Calculated properties

compound	system	method	remark	result
amorphous In-Ga-Zn oxide (In:Ga:Zn = 3:1:1)	-	r2SCAN	a learned potential made the glass	average Bader charge on In atoms 1.94 e; average Bader charge on Ga atoms 1.94 e; average Bader charge on Zn atoms 1.31 e; average Bader charge on O atoms -1.29 e
P42/nmc tetragonal HfO2, In on 6.25% of cation sites, compensating O vacancies on 1.56% of O sites	stress-free, one quasi-random Hf30In2O63 cell	r2SCAN+rVV10	the tetragonal cell is distorted, and is tetragonal only on average	Bader charge of In (average) 2.00 e; Bader charge of Hf (average) 2.73 e; Bader charge of O (average) -1.36 e
amorphous InGaZnO with metal composition In:Ga:Zn = 2:1:1 in atomic ratio	-	r2SCAN	a learned potential made the glass	average Bader charge on In atoms 1.94 e; average Bader charge on Ga atoms 1.94 e; average Bader charge on Zn atoms 1.31 e; average Bader charge on O atoms -1.30 e
monoclinic HfO2, space group P21/c, with In on 6.25% and Nb on 6.25% of cation sites	stress-free, one quasi-random Hf28In2Nb2O64 cell	r2SCAN+rVV10	-	Bader charge of In (average) 2.04 e; Bader charge of Hf (average) 2.72 e; Bader charge of Nb (average) 2.88 e; Bader charge of O (average) -1.35 e
random zinc-blende InP0.5As0.5 alloy	-	r2SCAN	-	average Bader charge on In 0.91 e; average Bader charge on As -0.86 e; average Bader charge on P -0.97 e
amorphous InGaZnO with metal composition In:Ga:Zn = 1:3:2 in atomic ratio	-	r2SCAN	a learned potential made the glass	average Bader charge on In atoms 1.95 e; average Bader charge on Ga atoms 1.95 e; average Bader charge on Zn atoms 1.33 e; average Bader charge on O atoms -1.31 e
amorphous In–Y mixed oxide, In:Y = 5:1 in at.%	-	r2SCAN	a learned potential made the glass; not checked against measurements	average Bader charge on In atoms 1.92 e; average Bader charge on Y atoms 2.25 e; average Bader charge on O atoms -1.32 e
non-polar orthorhombic (Pbcn) ZrO2 with In on 12.5% of the cation sites and Ta on 12.5% of the cation sites	stress-free, one quasi-random Zr24In4Ta4O64 cell	r2SCAN+rVV10	-	Bader charge of In (average) 2.03 e; Bader charge of Zr (average) 2.70 e; Bader charge of Ta (average) 3.04 e; Bader charge of O (average) -1.33 e
amorphous In-Sb oxide (In:Sb = 5:1)	-	r2SCAN	a learned potential made the glass; not checked against measurements	average Bader charge on In atoms 1.95 e; average Bader charge on Sb atoms 3.04 e; average Bader charge on O atoms -1.28 e
amorphous In2O3	-	r2SCAN	a learned potential made the glass	average Bader charge on In atoms 1.93 e; average Bader charge on O atoms -1.29 e
amorphous InGaZnO4 of low density (5.24 g/cm³)	-	r2SCAN	a learned potential made the glass	average Bader charge on In atoms 1.93 e; average Bader charge on Ga atoms 1.94 e; average Bader charge on Zn atoms 1.31 e; average Bader charge on O atoms -1.30 e
random zinc-blende InP0.75As0.25 alloy	-	r2SCAN	-	average Bader charge on In 0.94 e; average Bader charge on P -0.97 e; average Bader charge on As -0.86 e